First-principles data

formula & symmetry & case & method & remark & result \\
\hline
C$_2$H$_6$Zn & P2$_1$/c & - & r2SCAN+D3(BJ) & doubtful & hole mass (harmonic mean over directions) 2.307 m_e \\
MgCdScN & Pm & Pm order with 33% unlike pairs & PET-OMAD-S (machine-learned potential) & - & volume 17.7 Å³/atom \\
Ni5AuIn2 & I4/mmm & on the lattice of CoNi5In2 & PBEsol & - & bulk modulus 241 GPa \\
Hf$_2$AlN & R3m & - & PET-OMAD-S (machine-learned potential) & - & volume 15.5 Å³/atom \\
Ti$_2$Rh$_2$Co$_2$ZnAl & P-4m2 & - & MS0 & - & density of states within about 0.2 eV of the Fermi level 0.634 states/eV per atom \\
Bi$_3$O$_4$Br & P4/mmm & - & vdW-DF3-opt2 & without LO-TO splitting & highest zone-center phonon frequency 483 cm-1 \\
CaPb$_2$Te$_3$ & C2/m & - & r2SCAN & - & formation energy -0.97 eV/atom \\
PbSiAs$_2$ & I-42d & on the lattice of CdSiAs2 & vdW-DF-cx & - & density of states within about 0.2 eV of the Fermi level 0.230 states/eV per atom \\
SnSi7 & I-42m & - & GFN1-xTB (tight binding) & - & lowest optical phonon at the zone centre (negative if imaginary) 84.33 cm⁻¹ \\
AgCu$_2$Al$_4$ & Cmmm & - & rSCAN & - & density of states within about 0.2 eV of the Fermi level 0.268 states/eV per atom \\
AgZnGaSe$_3$ & Cm & +1.5% uniaxial strain along [010], other dimensions held & MGGAC & - & calculated band gap 1.11 eV \\
MoCo$_2$Ni & I4/mmm & - & MACE-MPA-0 (machine-learned potential) & - & elastic constant C44 151.8 GPa; Poisson's ratio (Hill average) 0.276; longitudinal speed of sound in a polycrystal 6.796 km/s; transverse speed of sound in a polycrystal 3.782 km/s; elastic Debye temperature 553.5 K \\